r2SCAN on HSE06 geometries predicts that N on O's site next to O on N's site in Si2N2O in Cmc21 (charge -1, spin 1/2, about C1 symmetry, nucleus: N with 3 Si at 1.73 to 1.74 Å, 2.69 Å from the atom with the most spin) (remark: this charge is never the stable one) has a quadrupole coupling eQVzz/h of ¹⁴N of -1.94 MHz and a net spin on the atom (in its Voronoi cell) of 0.057 electrons.

r2SCAN on HSE06 geometries predicts that a Mg-on-B substitution in cubic boron nitride (charge +1, spin 1, about C3v symmetry, nucleus: N with 4 B at 1.55 to 1.57 Å, 2.37 Å from the atom with the most spin, mean of 6 alike) (remark: probably depends on the cell's size) has a quadrupole coupling eQVzz/h of ¹⁴N of 0.25 MHz and a net spin on the atom (in its Voronoi cell) of 0.051 electrons.

r2SCAN on HSE06 geometries predicts that a Si-on-Al substitution paired with an Al vacancy in 2H-aluminum nitride (charge 0, spin 1, about C1 symmetry, nucleus: N with 3 Al at 1.87 to 1.89 Å, with the most spin) has a quadrupole coupling eQVzz/h of ¹⁴N of 5.05 MHz and a net spin on the atom (in its Voronoi cell) of 0.762 electrons.

HSE06 hybrid DFT gives a Fe-on-Ga substitution paired with a N interstitial in wurtzite gallium nitride in P63mc, no. 186 (charge +1, spin 5/2, about C1 symmetry, nucleus: N with 1 N at 1.25 Å, 1 Fe at 1.90 Å and 1 Ga at 1.91 Å, part of the defect, 1.9 Å from the atom with the most spin) (remark: a state with opposed spins is lower; not HSE06's ground state; the sign means little, as η is near 1) a quadrupole coupling eQVzz/h of ¹⁴N of 1.32 MHz and a field-gradient asymmetry η of 0.95.